Computed values

Hf₀.₅Zr₀.₅O₂:Fe (Pca2₁, 18.8% cation-site substitution, 4.69% of O sites vacant for charge balance), fully relaxed Hf₁₃Zr₁₃Fe₆O₆₁ supercell, one special quasi-random structure by r2SCAN+rVV10 → ECN(Fe) 5.1, average bond length of Fe 2.009 Å, ECN(Hf) 6.5, average bond length of Hf 2.120 Å, ECN(Zr) 6.6, average bond length of Zr 2.136 Å
antipolar orthorhombic (Pbca) ZrO₂ doped with 18.8 cat.% Fe, charge-compensated by oxygen vacancies on 4.69% of the O sites, fully relaxed Zr₂₆Fe₆O₆₁ supercell, one special quasi-random structure by r2SCAN+rVV10 → ECN(Fe) 5.1, average bond length of Fe 2.004 Å, ECN(Zr) 6.6, average bond length of Zr 2.138 Å, ECN(O) 3.3, average bond length of O 2.110 Å
antipolar orthorhombic (Pbca) ZrO₂ doped with 12.5 cat.% Fe, charge-compensated by oxygen vacancies on 3.12% of the O sites, fully relaxed Zr₂₈Fe₄O₆₂ supercell, one special quasi-random structure by r2SCAN+rVV10 → ECN(Fe) 5.8, average bond length of Fe 2.051 Å, ECN(Zr) 6.6, average bond length of Zr 2.138 Å, ECN(O) 3.4, average bond length of O 2.126 Å
HfO₂:Fe (Pca2₁, 18.8% cation-site substitution, 4.69% of O sites vacant for charge balance), fully relaxed Hf₂₆Fe₆O₆₁ supercell, one special quasi-random structure by r2SCAN+rVV10 → ECN(Fe) 5.3, average bond length of Fe 2.021 Å, ECN(Hf) 6.5, average bond length of Hf 2.118 Å, ECN(O) 3.3, average bond length of O 2.102 Å